DFT results

According to optB88-vdW, BaGa2H2 (P-3m1) (remark: doubtful: it includes the strain energy of another functional's geometry) has an enthalpy of formation of -0.51 eV atom⁻¹.
According to PBE, ZnHfO$_3$ (Cm, No. 8) has an enthalpy of formation of -2.44 eV atom⁻¹.
According to LAK, Cd$_5$S$_4$Te (R-3m, No. 166) (remark: doubtful: it includes the strain energy of another functional's geometry) has an enthalpy of formation of -0.65 eV atom⁻¹.
At the PBE level, PbSi3C2Ge2 (P3m1) (remark: doubtful: it includes the strain energy of another functional's geometry) shows an enthalpy of formation of 0.19 eV atom⁻¹.
According to PET-OMat-S (machine-learned potential), LiAuB$_2$Si$_2$ (P-3m1, No. 164) has an enthalpy of formation of 0.18 eV atom⁻¹.
According to optB88-vdW, HfZr$_2$CN$_2$ (P3m1, No. 156) has an enthalpy of formation of -1.74 eV atom⁻¹.
According to PBE, TaNbV$_2$O$_{10}$ (Pm, No. 6) has an enthalpy of formation of -2.52 eV atom⁻¹.
According to rev-vdW-DF2, FeC$_2$N$_2$O$_2$ (C2/m, No. 12) has an enthalpy of formation of -0.37 eV atom⁻¹.
According to PW91, SiGe (P6$_3$/mmc, No. 194) has an enthalpy of formation of 0.37 eV atom⁻¹.
At the r2SCAN level, ZrNi$_2$Sb (P6$_3$/mmc, No. 194) (remark: doubtful: it includes the strain energy of another functional's geometry) shows an enthalpy of formation of -0.60 eV atom⁻¹.
At the PBE+U level, EuDy2S4 (Pnma) shows an enthalpy of formation of -2.41 eV atom⁻¹.
According to PBEsol, Ta$_2$Te$_5$ (I4/mmm, No. 139) has an enthalpy of formation of 0.23 eV atom⁻¹.
According to RPBE, Hf$_2$Zr$_3$O$_{10}$ (R-3m, No. 166) has an enthalpy of formation of -3.24 eV atom⁻¹.
According to revTPSS, SrCa$_3$O$_4$ (C2/m, No. 12) (remark: doubtful: it includes the strain energy of another functional's geometry) has an enthalpy of formation of -2.93 eV atom⁻¹.
At the LAK level, Ba$_4$PbSn$_5$O$_{15}$ (P4/mmm, No. 123) (remark: doubtful: it includes the strain energy of another functional's geometry) shows an enthalpy of formation of -2.36 eV atom⁻¹.
At the PBEsol level, Fe$_3$CoPd$_2$ (P3m1, No. 156) (remark: doubtful: the run may have ended in a false, metastable or unconverged electronic or spin state) shows an enthalpy of formation of 0.15 eV atom⁻¹.